When the gas-phase reaction BEt3 → BEt2 + Et is calculated with PBE0-D3(BJ), the B-C distance to the leaving ligand in the reactant is 1.572 Å, the total Wiberg-Mayer bond order to the leaving ligand is 1.02, the relaxed force constant of the bond that breaks is 358 N/m, the Bader charge on the leaving ligand in the reactant is -0.66 e and the electronic dissociation energy to unrelaxed fragments is 469 kJ/mol.